Simulation summary

Formula	Symmetry	System	Functional	Remark	E_surf [J/m^2]	lab value
hexagonal barium fluoride	-	(10-11)-oriented surface	r²SCAN	perhaps lowered by a distortion	0.4	BaF2 (Fm-3m): surface energy = 0.28 J/m² (experimental)
GeSi7Ti8	P-1, #2	(001)-oriented surface	r²SCAN	-	1.9	-
Ti3Cu2O	P4132	(111) surface	GGA-PBEsol	-	2.2	-
HfVIr	Cmcm	(021) surface	r²SCAN	-	2.7	-
GdI6Na3	C2, #5	(10-1)-oriented surface	r²SCAN	-	0.2	-
Fe2Ge2La	I4/mmm, #139	(001)-oriented surface	r²SCAN	-	1.3	-
AuPdSn2	P-3m1, #164	(02-21)-oriented surface	RPBE	perhaps lowered by a distortion	0.6	-
CuHf4Pd	Cmmm, #65	(001)-oriented surface	r²SCAN	-	2.0	-